r²SCAN run on Y vacancy on Al-terminated D019 Al3Y(10-11), lowest-energy termination, no surface reconstruction (remark: not checked against measurements; its lowest form is Al vacancy plus Al on Y's site; this ideal face wouldn't be stable in equilibrium) finished: effective formation energy at 300 °C relative to the stoichiometric bulk crystal = 0.40 eV
RPBE run on adsorbed Ru atom on Si-terminated RuSi(210) (CsCl type), lowest-energy termination, no surface reconstruction (remark: not checked against measurements; uses lower magnetic states in which it wasn't relaxed; this ideal face wouldn't be stable in equilibrium) finished: effective formation energy at 300 °C relative to the stoichiometric bulk crystal = 0.92 eV
r²SCAN run on tetragonal Al₃Zr (zirconium trialuminide) (#139), Al self-interstitial, Al3Zr-type structure (remark: not checked against measurements) finished: E_f,eff (300 °C, stoichiometric composition) = 2.26 eV
PBEsol run on surface vacancy V_Al on Al/Au-terminated AuAl(101̄) (P21/m phase), ideal bulk cut, most stable termination, unit cell with β = 92° (remark: not checked against measurements; a lower form of the defect may exist; may depend on the cell's size; this ideal face wouldn't be stable in equilibrium) finished: effective formation energy at 300 °C relative to the stoichiometric bulk crystal = 0.83 eV
PBEsol run on orthorhombic YSi (yttrium monosilicide) (#63), Si self-interstitial (remark: not checked against measurements) finished: E_f,eff (300 °C, stoichiometric composition) = 2.86 eV
r²SCAN run on Al vacancy defect on the CsCl-type RhAl(110) surface terminated by both Al and Rh atoms, unreconstructed (remark: not checked against measurements) finished: effective formation energy at 300 °C relative to the stoichiometric bulk crystal = 1.86 eV
RPBE run on cubic Al₃Sc (scandium trialuminide) (#221), Al_Sc-V_Sc pair (remark: the same calculation in r2SCAN missed its lab check on diffusion in compounds) finished: E_f,eff (300 °C, stoichiometric composition) = 2.62 eV
RPBE run on the Ta adatom on Si/Ta-terminated CuAl2-type Ta2Si(101), ideal cut, lowest-energy termination (remark: not checked against measurements; its lowest form is Ta on Si's site plus Si adatom; this ideal face wouldn't be stable in equilibrium) finished: effective formation energy at 300 °C relative to the stoichiometric bulk crystal = 0.29 eV
r²SCAN run on Cu adatom on Al-terminated θ-CuAl2(001), lowest-energy termination, no surface reconstruction (remark: not checked against measurements) finished: effective formation energy at 300 °C relative to the stoichiometric bulk crystal = 0.65 eV
PBEsol run on Si adatom on TiSi(101) (FeB prototype, Si/Ti termination), lowest-energy termination, no surface reconstruction (remark: not checked against measurements) finished: effective formation energy at 300 °C relative to the stoichiometric bulk crystal = 0.28 eV
r²SCAN run on Al3Lu (Pm-3m), interstitial Al (remark: not checked against measurements) finished: E_f,eff (300 °C, stoichiometric composition) = 2.02 eV
PBEsol run on surface vacancy V_Al on Al/Cu-terminated CuAl(100) (C2/m phase), ideal bulk cut, most stable termination, unit cell with β = 125° (remark: not checked against measurements; its lowest form is Al vacancy plus Cu vacancy plus Cu adatom; this ideal face wouldn't be stable in equilibrium) finished: effective formation energy at 300 °C relative to the stoichiometric bulk crystal = 0.77 eV
PBEsol run on Lu adatom on the Al-terminated C15 Al₂Lu(111) surface, lowest-energy termination, no surface reconstruction (remark: not checked against measurements) finished: effective formation energy at 300 °C relative to the stoichiometric bulk crystal = 0.44 eV
PBEsol run on the Si adatom on Si-terminated C49 ZrSi2(021), top atoms shifted to the lowest form found in the cut's own cell (remark: not checked against measurements; uses lower magnetic states in which it wasn't relaxed) finished: effective formation energy at 300 °C relative to the stoichiometric bulk crystal = 0.22 eV
r²SCAN run on Au adatom on Al-terminated fluorite AuAl2(111), lowest-energy termination, no surface reconstruction (remark: not checked against measurements; this ideal face wouldn't be stable in equilibrium) finished: effective formation energy at 300 °C relative to the stoichiometric bulk crystal = 0.27 eV
r²SCAN run on ZrAl (Cmcm), Zr-Al divacancy (remark: this method missed its lab check on diffusion in compounds; uses lower magnetic states in which it wasn't relaxed) finished: E_f,eff (300 °C, stoichiometric composition) = 4.50 eV